At the PET-OMat-S (machine-learned potential) level, Pd5Ag2Se (I4mm) shows a lowest optical phonon at the zone centre (negative if imaginary) of 38.85 cm⁻¹.

According to SevenNet-0 (machine-learned potential), RhNi3Al4 (P4/mmm) has a lowest optical phonon at the zone centre (negative if imaginary) of 89.34 cm⁻¹.